CoSn8 (P-62m) was studied in DFT-PBEsol, where its softest optical mode frequency at q = 0 (negative if unstable) equals 44.68 1/cm.
Within PET-OMAD-S (machine-learned potential), CdHg4SeTe4 (Imm2) is found to have a softest optical mode frequency at q = 0 (negative if unstable) of 13.11 1/cm.
Within PET-OMat-S (machine-learned potential), Zr5IrIn4 (P4/mmm, #123) is found to have a softest optical mode frequency at q = 0 (negative if unstable) of 40.75 1/cm.
PbBiSbB2O7 (R3, #146) was studied in MACE-MPA-0 (machine-learned potential), where its softest optical mode frequency at q = 0 (negative if unstable) equals -29.70 1/cm.
ethanenitrile (P21/c, #14) (under 6 GPa) was studied in PET-OMAD-S+D3(BJ) (machine-learned potential), where its softest optical mode frequency at q = 0 (negative if unstable) equals 79.14 1/cm.
CF4 (C2/c) (at 4 GPa) was studied in vdW-DF-C09, where its softest optical mode frequency at q = 0 (negative if unstable) equals 86.75 1/cm.
Si3CoPt4 (C2/m, #12) was studied in PET-OMat-S (machine-learned potential), where its softest optical mode frequency at q = 0 (negative if unstable) equals 70.75 1/cm.
Cd4Zn2Se5Te (P3m1, #156) was studied in PET-MAD-S 1.6 (machine-learned potential), where its softest optical mode frequency at q = 0 (negative if unstable) equals 22.31 1/cm.
IrCu4Al5 (C2/m) was studied in DFT-PBEsol, where its softest optical mode frequency at q = 0 (negative if unstable) equals 90.24 1/cm.
Ti3SbO2 (P-3m1, #164) was studied in hybrid DFT (HSE06), where its softest optical mode frequency at q = 0 (negative if unstable) equals 39.17 1/cm.
Within DFT-PBEsol, Ba2TiSnO6 (Fm-3m, #225) ((001)-plane biaxial strain: -2.25%, cell clamped out of plane) is found to have a softest optical mode frequency at q = 0 (negative if unstable) of 100.4 1/cm, an average ε_∞ of 5.229, a directionally averaged long-wavelength refractive index of 2.287 and a refractive index difference n_e − n_o of -0.004.
FePdAl2 (P4/mmm) (on the lattice of FeNiAl2) was studied in EAM (force field), where its softest optical mode frequency at q = 0 (negative if unstable) equals 145.8 1/cm.
TaAg2Cu (P4/mmm, #123) was studied in PET-OMat-S (machine-learned potential), where its softest optical mode frequency at q = 0 (negative if unstable) equals 87.03 1/cm.
C2H4O2SSe (Pc, #7) (under 4.5 GPa) was studied in r²SCAN+D3(BJ), where its softest optical mode frequency at q = 0 (negative if unstable) equals 44.76 1/cm.
Within DFT-PBEsol, Hf2GeSiO8 (P-4m2) (+1.5% biaxial strain in the (001) plane) (remark: doubtful) is found to have a softest optical mode frequency at q = 0 (negative if unstable) of -138.4 1/cm.
Hf2FeN (P63/mmc, #194) was studied in DFT-PBEsol, where its softest optical mode frequency at q = 0 (negative if unstable) equals 45.91 1/cm.